Formula	Case	Method	Remark	Result
gas-phase reaction MoOF4 + Si(OH)3(Si(OH)3) → MoO(Si(OH)3)F3 + SiF(OH)3	second reactant: a molecular model of an oxygen vacancy, which is an Si-Si bond; surface modeled: silica	ωB97X-D3(BJ)	-	interatomic distance R(Mo-Si) of the newly created bond in the first product 2.55 angstrom; Mayer bond order of the first product's new molybdenum–silicon bond 0.81; Hirshfeld atomic charge of molybdenum in product 1 0.90 e; new Si–F bond length in the second product 1.59 angstrom; Mayer bond order of the second product's new silicon–fluorine bond 1.14; Hirshfeld partial charge q(Si) in the second product 0.59 e
gas-phase silylation reaction MoBr₄ + SiH₄ → Mo(SiH₃)Br₃ + HBr	-	ωB97X-D3(BJ)	-	interatomic distance R(Mo-Si) of the newly created bond in the first product 2.46 angstrom; Mayer bond order of the first product's new molybdenum–silicon bond 1.04; Hirshfeld atomic charge of molybdenum in product 1 0.41 e; new H–Br bond length in the second product 1.42 angstrom; Mayer bond order of the second product's new hydrogen–bromine bond 0.99
gas-phase silylation reaction MoOCl₃ + SiHCl₃ → MoO(SiCl₃)Cl₂ + HCl	-	ωB97X-D3(BJ)	-	interatomic distance R(Mo-Si) of the newly created bond in the first product 2.47 angstrom; Mayer bond order of the first product's new molybdenum–silicon bond 0.96; Hirshfeld atomic charge of molybdenum in product 1 0.63 e; new H–Cl bond length in the second product 1.28 angstrom; Mayer bond order of the second product's new hydrogen–chlorine bond 0.99
gas-phase silylation MoH2Cp2 + SiH4 → MoH(SiH3)Cp2 + H2	-	ωB97X-D3(BJ)	-	interatomic distance R(Mo-Si) of the newly created bond in the first product 2.49 angstrom; Mayer bond order of the first product's new molybdenum–silicon bond 0.89; Hirshfeld atomic charge of molybdenum in product 1 0.32 e; internuclear distance R(H–H) of the bond created in the second product 0.76 angstrom; order of the new H–H bond in the second reaction product from Mayer analysis 1.00
the gas-phase silylation MoCl4 + SiHCl3 → Mo(SiCl3)Cl3 + HCl	-	ωB97X-D3(BJ)	-	interatomic distance R(Mo-Si) of the newly created bond in the first product 2.43 angstrom; Mayer bond order of the first product's new molybdenum–silicon bond 1.02; Hirshfeld atomic charge of molybdenum in product 1 0.49 e; new H–Cl bond length in the second product 1.28 angstrom; Mayer bond order of the second product's new hydrogen–chlorine bond 0.99
the gas-phase silylation MoO2Br2 + SiH2Cl2 → MoO2(SiHCl2)Br + HBr	-	ωB97X-D3(BJ)	a species has a lower, rearranged form	interatomic distance R(Mo-Si) of the newly created bond in the first product 2.53 angstrom; Mayer bond order of the first product's new molybdenum–silicon bond 0.89; Hirshfeld atomic charge of molybdenum in product 1 0.74 e